Simulation summary

Formula  Symmetry  Case  Method  Remark  Result
single W adatom on the Ta(110) surface alloy with 25 at.% Sn in the outermost layer  -  -  transition-state theory on RPBE with r2SCAN+rVV10's prefactor  not checked against measurements; the added element's arrangement is assumed  per-path rate constant for hopping in the lowest-barrier direction at 25 °C 2.1e-12 s⁻¹; per-path rate constant for hopping in the lowest-barrier direction at 100 °C 1.7e-07 s⁻¹; per-path rate constant for hopping in the lowest-barrier direction at 250 °C 0.063 s⁻¹; per-path rate constant for hopping in the lowest-barrier direction at 400 °C 78 s⁻¹
adlayer of dmbd on Ru(10-11)  -  0.93 nm² cell, dmbd: 2,3-dimethylbutadiene  r2SCAN+rVV10//rev-vdW-DF2  not checked against measurements; a forced packing, past saturation  mean adsorption energy per adsorbate at 4.3 per nm² (negative values mean binding) -1.18 eV
lone Mo adatom on an Pt-doped Mo(110) surface (1/4 of top-layer sites substituted)  -  -  transition-state theory on PBEsol with r2SCAN+rVV10's prefactor  not checked against measurements; the added element's arrangement is assumed; the prefactor is assumed, and may be tenfold off  atomic exchange rate per path, adatom with surface atom, at 25 °C 4.4e-07 s⁻¹; atomic exchange rate per path, adatom with surface atom, at 100 °C 0.0026 s⁻¹; atomic exchange rate per path, adatom with surface atom, at 250 °C 51 s⁻¹; atomic exchange rate per path, adatom with surface atom, at 400 °C 12000 s⁻¹
bare amorphous InGaZnO4  -  N atom (bonded to 2 C and Si, and to In of the surface) of intact adsorbed SiH3(NiPr2), coverage 0.86 per nm²  PBEsol ΔSCF on r2SCAN+rVV10 geometries  not checked against measurements; one small patch, and a learned potential made the glass; partly dissociated, with a bond stretched by over 18%; at best metastable, as a reacted form is lower; a bond of the surface opens  N 1s BE shift from the gas-phase SiH3(NiPr2) value for N with bonds to 2 C and Si 0.94 eV
Ni substituting for Si at the coincidence interface of Si-terminated NiSi2(111) with Si-terminated 3C-SiC(111)  -  one antisite atom per 1.13 nm², matched at 9:13 surface cells, rotated by 13.9°, SiC strained by 2.9% and 2.9%  GGA-PBEsol  not checked against measurements; an idealized interface, with no sites tried inside the SiC  minimum segregation energy over all sites, relative to a substitutional site in bulk NiSi2 (negative if bound) 0.30 eV
H2S on an otherwise clean Cu(111) surface  -  not dissociated, surface concentration 1.14E14 cm-2  rev-vdW-DF2  -  shortest bond length between an S atom of the adsorbate and an Cu atom of the surface 2.40 Å
NH2/NH-terminated β-Si3N4(0001) (6.0 NH2 nm⁻², 6.0 NH nm⁻²)  -  band of the wag of NH2 bonded to Hf and Si (the 3rd highest in wavenumber of 3 such; one mode per cell) at the reacting site before the step N-HfCl3* + NH3 → N-HfCl2(NH2)* + HCl (earlier: HfCl4 binds at N-H and loses Cl as HCl), simulation cell of 1.5 nm²  r2SCAN+rVV10  less sure, as it couples to atoms that were held  relative weight of the specified vibration in the band 78 %
cobalt monosilicide (CoSi)  P2_13  self-supporting film (orientation (100), thickness 0.66 nm), 12 atomic planes, top and bottom both Co/Si-terminated, each 0.87 Å from the next Co/Si layer inward as cut, ordered overlayer of 5.2 O adatoms per nm² on the upper surface  r²SCAN  magnetic here, unlike the bulk, perhaps spuriously  electronic density of states D(EF) per atom of the conducting material 0.308 states/(eV atom)
hcp Ru(11-20) with a thin SiC capping layer generated by melt-quench  -  layer atom density 45 per nm², sample mean (N = 2), simulation cell area 80 Å²  PBEsol + Boltzmann transport  the same calculation in r2SCAN missed its lab check; a learned potential made the layer  complement of the specularity parameter, 1 - p (0 for specular scattering) 0.842; resistivity size-effect coefficient per surface, Δρ × t, thick-film limit, average over current directions 6.51 μΩ cm nm; (ρ − ρ_bulk)·d per surface of a thick film, current parallel to [0001] 3.49 μΩ cm nm; (ρ − ρ_bulk)·d per surface of a thick film, current parallel to [1-100] 9.54 μΩ cm nm
clean (11-20)-oriented GaN surface  -  reaction GaCl3(g) → GaCl2* + Cl* (dissociative adsorption; GaCl2 goes to the Ga atom and Cl to the N atom) at two bonded surface atoms (bare Ga and bare N), surface supercell of 1.14 nm²  rev-vdW-DF2//r2SCAN+rVV10  not checked against measurements  reactant adsorption energy (negative if bound) -2.76 eV; E(product, best site found) − E(separated reactants) -1.18 eV
Cl atom transfer from adsorbed SiCl4 to the Si-terminated NbSi2(10-12) surface, leaving SiCl3*  -  -  rev-vdW-DF2  not checked against measurements  reaction energy E_rxn, non-interacting separate adsorbates -1.19 eV
Pd3B  Pnma  r2SCAN structure, axes c < a < b  r2SCAN + Boltzmann transport with a constant mean free path  this method missed its lab check; the bands' parts of the mean Hall coefficient nearly cancel, so unequal scattering could change even its sign  ordinary RH (B ∥ a, B → 0, 295 K) 0.648 ×10⁻¹⁰ m³/C; ordinary Hall coefficient for B ∥ b and ωcτ ≪ 1 at 295 K (RH < 0 for electrons) 1.00 ×10⁻¹⁰ m³/C; low-field ordinary RH (295 K, H ∥ c) -5.24 ×10⁻¹⁰ m³/C; ordinary Hall coefficient R0 in the weak-field limit at 295 K, averaged over directions (negative for electron-like carriers) -1.20 ×10⁻¹⁰ m³/C
vapor-phase ligand metathesis of NbBr5 with AlH3 giving NbHBr4 and AlH2Br  -  -  transition-state theory with Eckart tunneling on r2SCAN-D4//ωB97X-D3(BJ)  not checked against measurements; in ωB97M-V at 300 °C it's limited by collisions, so only an upper bound; overstated, as the saddle lies below the reactants  log10 k_HPL at 100 °C (k in cm³/molecule/s) -9.4; log10 k_HPL at 200 °C (k in cm³/molecule/s) -9.3; log10 k_HPL at 300 °C (k in cm³/molecule/s) -9.3; log10 k_HPL at 400 °C (k in cm³/molecule/s) -9.3
Ta-substituted β-Ga2O3 (C2/m, Ta on Ga sites, Ta/(Ta+Ga) = 8.33 at.%, 3.2×10²¹ cm⁻³)  -  ordered neutral dopants, site CN = 6 (O neighbors), undoped-host lattice (r2SCAN), w/o SOC  LAK on r2SCAN geometries  not checked against measurements; dopant states pin the Fermi level, so the carrier count is an estimate  Fermi energy EF above the conduction-band minimum (CBM) 1.522 eV
alpha-quartz SiO2  P3221  As on Si's site next to a vacancy of O, net spin 0 μB at charge +1 and 1 μB at charge 0, in a metastable form at charge 0  HSE  one vibration describes it poorly; from an extrapolated curve; such barriers missed their lab check, and real ones can be far lower  classical barrier to electron trapping by the defect in charge state +1, from configuration-coordinate curves 0.08 eV; Marcus barrier for electron capture in charge state +1 0.02 eV
gaseous GaC5H15N2 in the saturated vapor over solid Ga2(NMe2)4(Me)2  -  molecular crystal, space group P21/c, 4 formula units per primitive cell, an ordered model of a disordered crystal  r2SCAN+rVV10//rev-vdW-DF2  the same calculation in rev-vdW-DF2 missed its lab check on differences between like compounds; melting and decomposition are ignored  vapor mole fraction yi at P_sat = 1 Torr 7.6e-06